{"compound": "thiourea (CH₄N₂S) phase VI", "system": "at 3 GPa", "method": "r2SCAN+D3(BJ)", "mean electron effective mass [m_e]": 1.65}
{"compound": "triclinic C₁₈H₁₆N₂O₄", "space_group": "P1̄", "system": "-3% equibiaxial strain in (100), other strain components zero", "method": "r2SCAN+D3(BJ)", "remark": "doubtful", "mean electron effective mass [m_e]": 3.13}
{"compound": "rhombohedral BaBi₂Al₂O₇", "space_group": "R32", "method": "PBEsol+D3", "mean electron effective mass [m_e]": 0.86}
{"compound": "C5H13N3O3", "space_group": "P-1", "system": "-2% biaxial strain in the (001) plane", "method": "rev-vdW-DF2", "remark": "doubtful", "mean electron effective mass [m_e]": 6.74}
{"compound": "CaSnC2O6", "space_group": "R-3", "system": "-1.5% biaxial strain in the (0001) plane", "method": "hybrid DFT (HSE06)", "mean electron effective mass [m_e]": 1.08}
{"compound": "rhombohedral Cd₂Sn₃S₃Se₂", "space_group": "R3̄m", "method": "DFT (r2SCAN)", "mean electron effective mass [m_e]": 0.19}
{"compound": "monoclinic C₁₀H₆Ga₂F₄N₄", "space_group": "C2/m", "system": "[001] axis strained uniaxially by -1.5%", "method": "r2SCAN+D3(BJ)", "remark": "doubtful", "mean electron effective mass [m_e]": 3.78}
{"compound": "rhombohedral InAlO₃", "space_group": "R3c", "system": "ε_biax = -0.5% in the (0001) plane", "method": "DFT (r2SCAN)", "mean electron effective mass [m_e]": 0.32}